Simulation summary

1. cubic BAs [F-43m], Si on As's site next to a vacancy of B, in its lowest form at each charge: r²SCAN (remark: not checked against measurements) Ω$_{rel}$ for q = -2 with E$_{F}$ at the valence-band maximum -4.3 Å^3, relaxation volume for q = -2, E$_{F}$ at the CBM -2.0 Å^3, rate of change of the formation energy with equibiaxial tensile strain in (001), charge -2, Fermi level at the top of the valence band 58 meV/%, lowest slope of formation energy vs. tensile strain among defect orientations, uniaxial stress along [110], charge -2, Fermi level at the valence band maximum -35 meV/%, formation energy change per unit tensile strain under [110] uniaxial stress, highest value over orientations, q = -2, E$_{F}$ at the valence band maximum 92 meV/%
2. β-Ga2O3 [C2/m], N on O's site next to Zr on Ga's site, in its lowest form at each charge: HSE (remark: not checked against measurements) Ω$_{rel}$ at q = 0 10.9 Å^3, dE_f/dε for biaxial strain in the (001) plane, tension positive, q = 0 -184 meV/%, formation energy change per unit tensile strain under [100] uniaxial stress, defect charge 0 -44 meV/%